{"compound": "N_O in amorphous In-Ga oxide (In:Ga = 1:2)", "system": "at an O site originally bonded to Ga at 1.81 Å, Ga at 1.86 Å, In at 2.06 Å", "method": "HSE06 (relaxed in HSE06)", "remark": "a learned potential made the glass; not checked against measurements, and a related check on crystals missed; one site in one model", "(+/0) defect level below the bottom of the conduction band [eV]": 1.23, "(0/-) defect level below the bottom of the conduction band [eV]": 0.73, "(+/-) defect level above the top of the valence band [eV]": 1.93, "(+/0) defect level above the top of the valence band [eV]": 1.68, "(0/-) defect level above the top of the valence band [eV]": 2.17}
{"compound": "interstitial O in non-crystalline In-Zn oxide of metal ratio In:Zn = 1:1", "system": "at a site where it rests at charge 0 as a peroxide ion, with O bonded to Zn at 2.04 Å, In at 2.19 Å, In at 2.21 Å, and O bonded to Zn at 2.16 Å, In at 2.23 Å", "method": "HSE06 (relaxed in HSE06)", "remark": "a learned potential made the glass; not checked against measurements, and a related check on crystals missed; the RPA puts such levels lower in energy; one site in one model", "(0/2-) defect level below the bottom of the conduction band [eV]": 0.62}